Calculated properties

Task: estimate the LAK on r2SCAN geometries result for an O atom (bonded to 1 In, 1 Ga and 1 Zn at 1.85 to 2.09 Å) in low-density a-InGaZnO₄ model with ρ = 5.24 g·cm⁻³ (defect-free, quenched sample 2) (remark: such values missed their lab check; a learned potential made the glass).
Answer: quadrupole coupling C_Q of ¹⁷O -2.76 MHz